Computed values

Within DFT-PBE, a neutral Nb-on-Ta antisite in TaNbO5 (Pm) (28-atom cell, from the pure elements) (remark: doubtful: it includes the strain energy of another functional's geometry) is found to have a formation energy E_f of 0.7 eV.